Calculated properties

- amorphous InGaZnO4, Ga atom (bonded to 4 O; 3.59 Å from the defect) at an O vacancy holding one H (charge +1; as H on metal; the missing O was bonded to 1 In and 3 Zn; nearest metals Zn at 1.9 Å, Zn at 2.0 Å, In at 2.0 Å, Zn at 2.8 Å and Zn at 3.3 Å): LAK on r2SCAN geometries (remark: such values missed their lab check; a learned potential made the glass; includes a lasting rearrangement of the glass) ⁷¹Ga quadrupole coupling constant (C_Q) 16.4 MHz